At the DFT (r2SCAN) level, HgMg2S2Te [P3m1] shows a formation energy per atom of -1.00 eV atom⁻¹. According to DFT (LDA), Fe3Pt4In [Pmmm] has a formation energy per atom of -0.20 eV atom⁻¹. At the hybrid DFT (HSE06) level, orthorhombic ordered Ta0.5Nb0.5Mo [Pmmm] shows a formation energy per atom of -0.10 eV atom⁻¹. At the DFT-PBEsol level, hexagonal ordered Ta0.5Nb0.5Pd3 [P-6m2] shows a formation energy per atom of -0.47 eV atom⁻¹. At the DFT-PBEsol level, orthorhombic LaAuOS [Cmme] shows a formation energy per atom of -2.06 eV atom⁻¹. At the TM level, triclinic Ag3AuO6 [P1] (remark: doubtful: it includes the strain energy of another functional's geometry) shows a formation energy per atom of -0.08 eV atom⁻¹. At the rev-vdW-DF2 level, monoclinic ZrPtSe4 [P2/m] shows a formation energy per atom of -0.78 eV atom⁻¹. At the rMS-RPBEl level, Bi2MoO6 [I-42m] shows a formation energy per atom of -1.34 eV atom⁻¹. According to optB86b-vdW, tetragonal Fe6GaTl [P4/mmm] (remark: doubtful: it includes the strain energy of another functional's geometry) has a formation energy per atom of 0.14 eV atom⁻¹. At the DFT (r2SCAN) level, trigonal Sn2VSe5Te [P3m1] (remark: doubtful: it includes the strain energy of another functional's geometry) shows a formation energy per atom of -0.44 eV atom⁻¹. At the DFT-PBEsol level, orthorhombic Ti5NbC2As2 [Amm2] shows a formation energy per atom of -0.96 eV atom⁻¹. At the DFT-PBEsol level, monoclinic AgSn2Se3 [C2/c] shows a formation energy per atom of -0.33 eV atom⁻¹. According to MS0, orthorhombic ordered AlP0.875As0.125 [Fmm2] has a formation energy per atom of -0.79 eV atom⁻¹. According to WC, monoclinic PbSi6CGe6 [Cm] (remark: doubtful: it includes the strain energy of another functional's geometry) has a formation energy per atom of 0.20 eV atom⁻¹. According to DFT (r2SCAN), Pt3Fe3Cu2 [Cmmm] has a formation energy per atom of -0.21 eV atom⁻¹. At the DFT (r2SCAN) level, hexagonal Mn3Si [P63/mmc] (remark: not the ground state; doubtful) shows a formation energy per atom of -0.17 eV atom⁻¹. In experiments on Mn3Si (Fm-3m), the formation enthalpy is -137 kJ/mol (298 K). At the PET-OMAD-S (machine-learned potential) level, monoclinic Ba4AlInSn2Bi2 [Pm] shows a formation energy per atom of -0.66 eV atom⁻¹. According to DFT-PBEsol, orthorhombic In2Al2PAs3 [Cmmm] has a formation energy per atom of -0.09 eV atom⁻¹. At the DFT (r2SCAN) level, orthorhombic Ga4Al3N3As4 [Imm2] shows a formation energy per atom of -0.43 eV atom⁻¹. At the DFT (r2SCAN) level, tetragonal AgIn3P2Te2 [P-4m2] shows a formation energy per atom of -0.35 eV atom⁻¹. According to r2SCAN+rVV10, rhombohedral Sr4CoAg3 [R-3m] (remark: not the ground state) has a formation energy per atom of 0.00 eV atom⁻¹. According to SOGGA, tetragonal Co2Ag2Cu3 [I4mm] (remark: doubtful: it includes the strain energy of another functional's geometry) has a formation energy per atom of 0.26 eV atom⁻¹. At the DFT (r2SCAN) level, Sn2Cd2SeTe3 [I4/mmm] shows a formation energy per atom of -0.36 eV atom⁻¹. At the DFT (r2SCAN) level, cubic NaAu3VTe4 [P-43m] shows a formation energy per atom of -0.30 eV atom⁻¹. At the DFT (r2SCAN) level, monoclinic InB3As4 [Cm] shows a formation energy per atom of 0.27 eV atom⁻¹. According to DFT (LDA), trigonal InGaAl2N4 [P3m1] (remark: doubtful: it includes the strain energy of another functional's geometry) has a formation energy per atom of -1.06 eV atom⁻¹. At the PET-OMat-S (machine-learned potential) level, Au4Ni2Li3 [C2/m] shows a formation energy per atom of -0.29 eV atom⁻¹. At the TM level, rhombohedral Y2Hf2Ni3 [R-3m] (remark: doubtful: it includes the strain energy of another functional's geometry) shows a formation energy per atom of -0.27 eV atom⁻¹. According to PET-MAD-S 1.6 (machine-learned potential), trigonal Ta3TiC2Ge2 [P3m1] has a formation energy per atom of -0.68 eV atom⁻¹. At the DFT-PBEsol level, InGa3PSb3 [Amm2] shows a formation energy per atom of -0.13 eV atom⁻¹. According to vdW-DF-C09, hexagonal TaW3Se8 [P-6m2] (remark: doubtful: it includes the strain energy of another functional's geometry) has a formation energy per atom of -0.57 eV atom⁻¹. At the PET-MAD-S 1.6 (machine-learned potential) level, orthorhombic MgCd2Te3 [Imm2] shows a formation energy per atom of -0.75 eV atom⁻¹.